Task: estimate the GGA-PBEsol result for the band of the rock of CH3 bonded to Si (mixed with the antisymmetric Si-C stretch of CH3 bonded to Si; the 2nd highest in wavenumber of 3 such; 2 modes per cell) at the reacting site before the step O-SiMe3* + SiH2Cl2 → O-SiH2Cl* + SiMe3Cl (earlier: SiMe3(NMe2) binds at O-H and loses NMe2 as HNMe2) on hydroxylated α-cristobalite SiO2(101) (single silanols, 4.9 OH/nm²) (supercell cross-section 1.6 nm²) (remark: not checked against measurements; rough, from few k-points).
Answer: integrated IR absorption intensity per cell, summed over both in-plane polarisations 96 km/mol

Task: estimate the GGA-PBEsol result for the band of the bend of SiH bonded to three Si (2 modes per cell) at the reacting site after the step Cl* + H* → HCl(g) (at two top atoms that face each other across a trough (Ge-Cl and Ge-H)) on otherwise H-saturated Si(110) surface (supercell cross-section 1.3 nm²) (remark: not checked against measurements; the product may have lower forms).
Answer: IIR per cell (E ⊥ surface) 0.7 km/mol

Task: estimate the r2SCAN+rVV10 result for the band of the antisymmetric deformation of CH3 bonded to N (the lower in wavenumber of 2 such; 2 modes per cell) at the reacting site after the step Ti(NMe2)4 → Ti(NMe2)3* + NMe2* on clean Ru(0001) (supercell cross-section 1.0 nm²) (remark: not checked against measurements; the product may have lower forms).
Answer: IIR per cell (E ⊥ surface) 0.6 km/mol

Task: estimate the r2SCAN+rVV10 result for the band of the antisymmetric Mo-C stretch of C bonded to Mo and O (3 modes per cell) at the reacting site after the step Mo(CO)6 → Mo(CO)5* + CO on β-Si3N4(0001) with surface densities of 6.0 nm⁻² for NH2 and 6.0 nm⁻² for NH (supercell cross-section 1.5 nm²) (remark: not checked against measurements; the product may have lower forms; less sure, as it couples to atoms that were held).
Answer: IIR per cell (E ⊥ surface) 1.0 km/mol